{"compound": "the gas-phase reaction [Y(OEt)3]2 → 2 Y(OEt)3", "method": "a collision-limit estimate on ωB97M-V//PBE0-D3(BJ)", "remark": "not checked against measurements", "log10 of an upper bound on the high-pressure rate constant in s⁻¹ at 200 °C": -6.8, "log10 of an upper bound on the high-pressure rate constant in s⁻¹ at 300 °C": -1.5, "log10 of an upper bound on the high-pressure rate constant in s⁻¹ at 400 °C": 2.2}
{"compound": "the aqueous reaction CH3C(O)OOH + GeHF(SiH3)2 → CH3COOH + GeHF(SiH3)(OSiH3)", "system": "undissociated molecules at 1 mol/L in pure water, no explicit solvent", "method": "PBE0-D3(BJ)/SMD//B3LYP-D4", "remark": "checked against only a few measurements", "change in Gibbs energy on reaction at 25 °C [kJ/mol]": -423.8}
{"compound": "rearranged F-bearing amorphous Al2O3 surface in which 1.8 O atoms per nm² have each been replaced by 2 F", "system": "reaction O(surface) + 2 HF(g) → 2 F(surface) + H2O(g), A = 1.11 nm² per surface cell", "method": "rev-vdW-DF2//r2SCAN+rVV10", "remark": "not checked against measurements; a rebuilt layer, which a real surface needn't reach; one patch of a glass that a learned potential made", "mean differential reaction energy over the range from zero to this coverage [eV]": -1.38, "mean ΔE_rxn from 0.9 nm⁻² up to this coverage [eV]": -1.40}
{"compound": "gaseous InCl(NMe3)", "system": "name: chloro(trimethylamine)indium", "method": "B2GP-PLYP-D3(BJ)//ωB97X-D3(BJ)", "remark": "not checked against measurements", "vertical IP [eV]": 8.15, "adiabatic ionisation energy [eV]": 7.79, "adiabatic EA [eV]": 0.09, "anion vertical electron detachment energy (VEDE) [eV]": 0.19}
{"compound": "a-InGaZnO (In:Ga:Zn = 1:1:4)", "system": "O atom (bonded to 1 In, 1 Ga and 2 Zn; 2.93 Å from the defect) at an O vacancy holding one H (charge +1; as H on metal; the missing O was bonded to 1 In and 2 Zn; nearest metals Zn at 1.8 Å, In at 2.0 Å, Zn at 3.0 Å, Zn at 3.1 Å and Ga at 3.1 Å)", "method": "HSE06 on r2SCAN geometries", "remark": "such values missed their lab check; a learned potential made the glass; the sign means little, as η is near 1", "¹⁷O quadrupole coupling C_Q (eQV_zz/h) [MHz]": -3.54}
{"compound": "NH2- and NH-covered beta-phase Si3N4(0001) (6.0 and 6.0 per nm², respectively)", "system": "Cl atom (in AlClH2N; bonded to Al; accepting an H bond from N) of the adsorbed product of the step N-AlMeCl* + NH3 → N-AlCl(NH2)* + CH4 (earlier: AlMe2Cl monomer binds at N-H and loses Me as CH4), at a coverage of 0.67/nm²", "method": "r2SCAN+rVV10", "remark": "the product may have lower forms", "Cl-Al bond distance [Å]": 2.23, "H···A contact length of the accepted hydrogen bond (D = N) [Å]": 2.40, "height relative to the topmost heavy atom of the surface before adsorption [Å]": 2.0}
{"compound": "amorphous InGaZnO4 (cooled at 270 K/ps)", "system": "O atom (bonded to 1 In, 1 Ga and 2 Zn; 2.62 Å from the defect) at an O vacancy holding one H (charge +1; as H on metal; the missing O was bonded to 1 In and 2 Zn; nearest metals Zn at 1.8 Å, In at 2.2 Å, Zn at 2.3 Å, In at 2.8 Å and Ga at 3.1 Å)", "method": "DFT (r2SCAN)", "remark": "such values missed their lab check; a learned potential made the glass; includes a lasting rearrangement of the glass; the sign means little, as η is near 1", "¹⁷O quadrupole coupling C_Q (eQV_zz/h) [MHz]": -3.24, "quadrupole asymmetry parameter η": 0.94}
{"compound": "a-TiO2 with an OH site density of 4.1 sites/nm²", "system": "pyridine adsorbed, slab cell with a surface area of 1.46 nm²", "method": "r2SCAN+rVV10", "remark": "not checked against measurements; one patch of a glass that a learned potential made", "energy change on adsorption of the intact molecule (negative if bound) [eV]": -1.39}
{"compound": "COH on Ir(111)", "method": "rev-vdW-DF2", "remark": "this method missed its lab check", "E_f [CH4(g)/H2O(g)/H2(g) reference] [eV]": 0.77}
{"compound": "Si", "system": "substitutional Tl, chemical potentials referenced to the elemental phases", "method": "rev-vdW-DF2 with HSE06 band edges", "remark": "not checked against measurements", "formation energy for EF in the middle of the band gap [eV]": 2.25, "lowest-formation-energy charge state at midgap [e]": -1}
{"compound": "Al(CH3)3 on Mo(110)", "method": "rev-vdW-DF2", "remark": "this method missed its lab check on binding energies; some starts fell apart, so it may be short-lived", "free energy of adsorption with harmonic vibrational contributions at 200 °C and 10 Pa [eV]": -0.42, "free energy of adsorption with harmonic vibrational contributions at 300 °C and 10 Pa [eV]": -0.11, "free energy of adsorption with harmonic vibrational contributions at 400 °C and 10 Pa [eV]": 0.19}
{"compound": "single interstitial Co atom in a-HfO2", "system": "for q = 0, averaged over cells with only the lowest-energy site of each counted", "method": "DD-PBE0 on r2SCAN geometries", "remark": "not checked against measurements; a learned potential made the glass; the glass settled further in some cells", "incorporation energy relative to an isolated Co atom [eV]": -1.48}
{"compound": "the reaction Al(N(CH3)2)2Br* → Al(N(CH3)2)2* + Br* on Al/Sc-terminated Al3Sc(111)", "method": "rev-vdW-DF2", "remark": "this method missed its lab check", "forward barrier Ea,fwd, referenced to the adsorbed reactant [eV]": 0.27, "apparent activation barrier, referenced to the gas-phase reactant [eV]": -1.88}
{"compound": "a-InGaZnO (In:Ga:Zn = 2:1:1)", "system": "O atom (bonded to 2 In, 1 Ga and 1 Zn; 3.60 Å from the defect) at an O vacancy (charge +2; the missing O was bonded to 2 In, 1 Ga and 1 Zn; nearest metals Zn at 2.2 Å, Ga at 2.4 Å, In at 2.4 Å, In at 2.6 Å and Zn at 3.5 Å)", "method": "DFT (r2SCAN)", "remark": "not checked against measurements; a learned potential made the glass; without the cell's charged background, about 0.2 eV higher per unit of positive charge; with the core hole its sign may differ", "O 1s XPS binding energy shift (initial-state approximation) referenced to the mean of all O sites in the defect-free film [eV]": 0.00, "initial-state ΔBE(O 1s) vs. the same atom without the defect [eV]": 0.00}
{"compound": "H2S adsorbed on the clean MgO(100) surface", "system": "coverage 0.71 per nm², reacted: split into SH (on Mg) and H (on O), 1 S-H bond opened", "method": "RPBE-D3//r2SCAN+rVV10", "remark": "not checked against measurements; other products may be lower", "reactive adsorption energy relative to the gas-phase molecule (negative = exothermic) [eV]": -0.62}
{"compound": "amorphous Ga-Zn oxide (Ga:Zn = 2:1)", "system": "O atom (bonded to 2 Ga and 1 Zn; 2.88 Å from the defect) at an O vacancy (charge 0; the missing O was bonded to 3 Ga; nearest metals Ga at 1.4 Å, Ga at 1.6 Å, Ga at 2.3 Å, Zn at 3.2 Å and Ga at 3.3 Å)", "method": "LAK on r2SCAN geometries", "remark": "such values missed their lab check; a learned potential made the glass", "¹⁷O quadrupole coupling C_Q (eQV_zz/h) [MHz]": 5.01}
{"compound": "gas-phase ion-pair formation e⁻ + C5Me5 → C10H14⁺ (SMILES C=C1C(C)=C(C)C(C)=C1C) + H⁻ + e⁻", "system": "parent molecule: pentamethylcyclopentadienyl radical", "method": "CCSD(T)//ωB97X-D3(BJ)", "remark": "not checked against measurements", "0 K thermochemical threshold energy [eV]": 8.66}
{"compound": "surface reaction ZnO(ads) → Zn(ads) + O(ads) on Ru(0001)", "method": "harmonic transition-state theory on optB88-vdW//rev-vdW-DF2", "remark": "the same calculation in rev-vdW-DF2 missed its lab check on barriers; no saddle, as the path falls straight to the products; a reactant or product has no intact minimum", "log10(k_rev/s⁻¹) at 300 °C, per site at unit coverages": 8.0}
{"compound": "Hf0.5Zr0.5O2:(Al,F) in the polar Pca2₁ phase, 12.5% cation-site Al and 6.25% anion-site F", "system": "at zero stress, single quasirandom Hf14Zr14Al4O60F4 supercell without domain walls, tensor axes: 1 long axis, 3 along P (P = 0 in fluorite)", "method": "r2SCAN+rVV10", "remark": "not checked against measurements; a more distorted form of the stress-free polar phase is lower; uncertain, as one strain is very soft", "piezoelectric coefficient d33 [pm/V]": -2.4, "piezoelectric coefficient d31 [pm/V]": -8.0, "piezoelectric coefficient d32 [pm/V]": -1.4, "piezoelectric coefficient d15 [pm/V]": -11.2, "piezoelectric coefficient d24 [pm/V]": 7.5}
{"compound": "AlMe2Cl adsorbed on bare cubic TaN(100), distorted", "system": "adsorbed without dissociation, 0.65/nm²", "method": "rev-vdW-DF2", "remark": "the same calculation in r2SCAN+rVV10 missed its lab check; the thin slab distorts; the surface is metastable, as it has a lower form", "E(adsorbate/surface) − E(surface) − ½E([AlMe2Cl]2) [eV]": -1.72}
{"compound": "a-InGaZnO (In:Ga:Zn = 1:3:2)", "system": "Zn atom (bonded to 4 O at 1.93 to 2.03 Å), defect-free, melt-quenched sample 5", "method": "DFT (r2SCAN)", "remark": "such values missed their lab check; a learned potential made the glass", "⁶⁷Zn quadrupole coupling constant (C_Q) [MHz]": 18.3, "quadrupole asymmetry parameter η": 0.86}
{"compound": "Nb_Hf in free-standing monolayer 1T-HfSe2", "method": "hybrid DFT (HSE06)", "remark": "such values missed their lab check", "(+1/0) thermodynamic transition level above the valence band edge [eV]": 0.39, "(+1/0) thermodynamic transition level below the conduction band edge [eV]": 0.97, "CTL (+1/0) w.r.t. vacuum [eV]": -5.75, "(0/−1) thermodynamic transition level above the valence band edge [eV]": 0.96, "(0/−1) thermodynamic transition level below the conduction band edge [eV]": 0.40, "CTL (0/-1) w.r.t. vacuum [eV]": -5.18}
{"compound": "gaseous Si(OH)(OtBu)3", "system": "name: tris(tert-butoxy)(hydroxy)silane", "method": "binary-encounter-Bethe (BEB) theory on Hartree-Fock orbitals with an ωB97M-V threshold", "remark": "not checked against measurements", "total ionisation cross section σ_ion for 10 eV electrons [Å²]": 0.0259, "total ionisation cross section σ_ion for 12 eV electrons [Å²]": 0.266, "total ionisation cross section σ_ion for 15 eV electrons [Å²]": 2.39, "total ionisation cross section σ_ion for 20 eV electrons [Å²]": 10.3, "total ionisation cross section σ_ion for 30 eV electrons [Å²]": 23.3, "total ionisation cross section σ_ion for 50 eV electrons [Å²]": 35.2}
{"compound": "ZnO", "system": "vacancy on the O sublattice, spin magnetic moments of 1 and 0 μB in charge states +1 and 0, respectively", "method": "hybrid DFT (HSE06)", "remark": "one charge is never the lowest (negative U)", "(+1/0) thermodynamic transition level above the valence band edge [eV]": 1.38, "(+1/0) thermodynamic transition level below the conduction band edge [eV]": 1.17}
{"compound": "AlN", "system": "C at the N position, spin magnetic moments of 1 and 0 μB in charge states 0 and -1, respectively", "method": "DFT (r2SCAN)", "remark": "this level is far from its measurements", "mass-weighted atomic displacement between the relaxed 0 and -1 charge states [amu^½ Å]": 1.11, "largest shift in atomic position between the relaxed 0 and -1 charge states [Å]": 0.09}
{"compound": "polar orthorhombic (Pca21) ZrO2 with Sc on 6.25% of the cation sites and compensating vacancies on 1.56% of the O sites", "system": "(111) film at +2% biaxial strain, one quasi-random Zr30Sc2O63 cell, lowest unconstrained path found for polarization reversal in 32 formula units", "method": "HSE06 on r2SCAN+rVV10 geometries", "remark": "not checked against measurements", "energy barrier to polarisation reversal, ΔEb [meV per formula unit]": 11.4}
{"compound": "aqueous half-reaction [Cu(C3H4N2)(H2O)4]²⁺ + e⁻ ⇌ [Cu(C3H4N2)(H2O)2]⁺ + 2 H2O", "system": "ligand, in any protonation state: imidazole", "method": "r2SCAN-D4/SMD//B3LYP-D4 with 12 explicit outer waters", "remark": "the method's mean absolute error on like measurements is 0.30 V; a structure keeps a stray imaginary mode", "E⁰ vs. standard hydrogen electrode [V]": 0.09}
{"compound": "Zr(NMe2)4 adsorbed on Ge(100)-(2×1), with one Cl on each dimer atom", "system": "coverage 0.78 per nm², reacted: ZrC8H24N4Cl (with Cl from the surface, on Ge)", "method": "rev-vdW-DF2//r2SCAN+rVV10", "remark": "not checked against measurements; other products may be lower", "reactive adsorption energy relative to the gas-phase molecule (negative = exothermic) [eV]": -1.18}
{"compound": "α-Ga2O3", "space_group": "R-3c", "system": "B on Ga's site, neutral, B relaxed off the site, 1e20 defects/cm³, averaged over directions", "method": "PBEsol (partly with r2SCAN force constants) + T-matrix and Boltzmann transport", "remark": "the same calculation in r2SCAN missed its lab check; the change in the bonds probably reaches beyond the atoms calculated", "lattice thermal conductivity κL at 300 K for a boundary mean free path of 20 nm [W/(m K)]": 5.03, "lattice thermal conductivity κL at 300 K for a boundary mean free path of 100 nm [W/(m K)]": 7.44, "lattice thermal conductivity κL at 300 K for a boundary mean free path of 1000 nm [W/(m K)]": 10.8}
{"compound": "SnO2 (P42/mnm) with Br on 2.08% of the O sites (1.1×10²¹ cm⁻³)", "system": "periodic array of neutral dopants, at the undoped r2SCAN lattice, site symmetry m, no spin-orbit coupling", "method": "HSE06 on r2SCAN geometries", "remark": "not checked against measurements; another form is close in energy, and other methods may prefer it", "height of the Fermi level above the conduction band bottom for rigid-band doping of the pure crystal to the same free-electron density [eV]": 1.317, "DOS(EF) of the pristine host under equivalent rigid-band electron doping [per eV per cm³]": 1.7e+21}
{"compound": "GaAs", "system": "Si–vacancy complex (Si(Ga)–V(As)), spin magnetic moments of 1 and 0 μB in charge states +1 and 0, respectively", "method": "HISS", "remark": "one charge is never the lowest (negative U)", "mass-weighted atomic displacement between the relaxed +1 and 0 charge states [amu^½ Å]": 2.89, "largest shift in atomic position between the relaxed +1 and 0 charge states [Å]": 0.31}
{"compound": "MnP-type NiSi with Sn substituted on Si sites at the (110) twin boundary", "system": "Si-site substitution, d = 3.3 Å from the GB plane, GB area per solute 0.68 nm²", "method": "DFT (r2SCAN)", "remark": "not checked against measurements", "segregation energy relative to a substitutional site in bulk NiSi (negative = favorable segregation) [eV]": 0.07}